We ran r2SCAN on WMo₂Ga₈ (C2/m) and found that its interband part of Im ε(ω) at a photon energy of 0.5 eV is 10, its interband part of Im ε(ω) at a photon energy of 0.75 eV is 9.3, its interband part of Im ε(ω) at a photon energy of 1 eV is 10, its interband part of Im ε(ω) at a photon energy of 1.25 eV is 13, its interband part of Im ε(ω) at a photon energy of 1.5 eV is 14 and its interband part of Im ε(ω) at a photon energy of 2 eV is 19.
We ran r2SCAN on CrMnIrGe (F-43m) and found that its spectral reflectance R(λ) at 450 nm is 47 %, its spectral reflectance R(λ) at 550 nm is 46 %, its spectral reflectance R(λ) at 633 nm is 47 % and its spectral reflectance R(λ) at 650 nm is 48 %.
When TiTaMoGa (P4mm) is calculated with r2SCAN, the gallium 4s occupation number per atom is 1.1, the occupied Ga 4s band centre relative to EF is -7.16 eV, the gallium 4p occupation number per atom is 2.5 and the occupied Ga 4p band centre relative to EF is -2.98 eV.
When antiperovskite Co₃SnC (Pm-3m) is calculated with r2SCAN, the saturation magnetisation μ_0M_s is 0.60 T and the spin polarization P at the Fermi energy is -43 %.
We ran r2SCAN on La₂YMg₆ (P6/mmm) and found that its avg. Bader charge (La) is 0.45 e and its avg. Bader charge (Y) is 0.74 e.
When UFe₆Ga₆ (Immm) is calculated with r2SCAN, the mass per unit volume is 8.84 g/cc.
When RbPb₂CeCl₈ (P2/m) is calculated with HSE06, the size of the largest magnetic moment inside any cerium atomic sphere is 0.98 μ_B.
When silver hexafluorogermanate (P2₁/c) is calculated with r2SCAN, the bulk-to-shear modulus ratio is 2.48, the speed of sound (longitudinal) is 1.75 km s⁻¹, the transverse sound velocity is 0.90 km s⁻¹, the vm is 1.00 km s⁻¹, the Debye temperature is 123 K and the minimum lattice thermal conductivity κ_min is 0.34 W/m·K.
We ran r²SCAN+U on Ce₄CIBr₄ (C2/m) and found that its closest Ce–C contact distance is 2.54 Å, its closest Ce–Br contact distance is 3.01 Å and its closest Ce–I contact distance is 3.35 Å.
When BaAs2P (C2/m) is calculated with r²SCAN+rVV10, the V/N is 26.7 Å³ per atom.
We ran r²SCAN+rVV10 on YSiTe3 (P-31m) and found that its me* in the ab plane is 0.35 m0 and its electron m* (∥ c) is 2.4 m0.
We ran r2SCAN on Ni₅Ir₄Ga₄ (I4/m) and found that its magnetization M is 0.16 μB/atom.
When Ca₂PdZn₂P₃ (P6₃/mmc) is calculated with r2SCAN, the Vzz at the Ca nucleus is -0.44 ×10²¹ V/m², the EFG asymmetry (Ca) is 0.00, the Ca quadrupolar coupling magnitude is 0.435 MHz, the highest pure quadrupole resonance frequency of calcium is 0.093 MHz, the Vzz at the Zn nucleus is 0.93 ×10²¹ V/m² and the EFG asymmetry (Zn) is 0.00.
When AuCr(SO4)2 (C2/m) is calculated with r²SCAN+U, the Vzz at the Cr nucleus is 1.15 ×10²¹ V/m², the EFG asymmetry (Cr) is 0.34, the Cr quadrupolar coupling magnitude is 4.15 MHz, the highest pure quadrupole resonance frequency of chromium is 2.12 MHz, the Vzz at the S nucleus is 1.77 ×10²¹ V/m² and the EFG asymmetry (S) is 0.71.
When HfTiPd (I4mm) is calculated with r2SCAN, the L* value is 82, the a* (CIELAB colour) is -1, the yellowness (b*) is 2 and the chroma in the CIE L*a*b* colour space is 3.
We ran r2SCAN on Mg₅CuGa₄ (P4/mmm) and found that its spectral reflectance R(λ) at 450 nm is 74 %, its spectral reflectance R(λ) at 550 nm is 82 %, its spectral reflectance R(λ) at 633 nm is 87 % and its spectral reflectance R(λ) at 650 nm is 88 %.
When MgMnV4O12 (P1) is calculated with r²SCAN+U, the closest V–O contact distance is 1.63 Å, the closest Mn–O contact distance is 1.94 Å and the closest Mg–O contact distance is 2.01 Å.
When LiBa₂GaO₄ (P2₁/m) is calculated with r2SCAN, the average Bader volume per Li atom is 3.2 Å^3, the average Bader volume per Ba atom is 23.5 Å^3, the average Bader volume per Ga atom is 8.8 Å^3 and the average Bader volume per O atom is 16.3 Å^3.
We ran r2SCAN on La₃Pt₄Al₄ (Immm) and found that its stiffness matrix element C11 is 192 GPa, its stiffness matrix element C12 is 102 GPa, its stiffness matrix element C13 is 84.0 GPa, its stiffness matrix element C22 is 147 GPa, its stiffness matrix element C23 is 72.7 GPa and its stiffness matrix element C33 is 157 GPa.
We ran r²SCAN+rVV10 on Ba₃Se (R-3m) and found that its closest Ba–Se contact distance is 3.27 Å and its Ba–Ba nearest-neighbor distance is 4.57 Å.
We ran r²SCAN+rVV10 on K₂MnGeTe₄ (I-42m) and found that its Vzz at the Te nucleus is 53.0 ×10²¹ V/m² and its EFG asymmetry (Te) is 0.33.
We ran r²SCAN+U shifted to the HSE06 gap on K₃Co₂Cl₂F₅ (Imm2) and found that its refractive index na at 589 nm is 1.57, its n (E ∥ b, λ = 589 nm) is 1.61 and its refractive index at 589 nm for light polarized along c is 1.57.
When Sr₃CaAl₈ (P3m1) is calculated with r2SCAN, the interband part of Im ε(ω) at a photon energy of 0.5 eV is 95, the interband part of Im ε(ω) at a photon energy of 0.75 eV is 57, the interband part of Im ε(ω) at a photon energy of 1 eV is 35, the interband part of Im ε(ω) at a photon energy of 1.25 eV is 26, the interband part of Im ε(ω) at a photon energy of 1.5 eV is 19 and the interband part of Im ε(ω) at a photon energy of 2 eV is 15.
We ran r2SCAN on CaY₃Ru (C2/m) and found that its (ρλ)_max (worst transport axis) is 59.9 ×10⁻¹⁶ Ω m² and its current spin polarization is -1 %.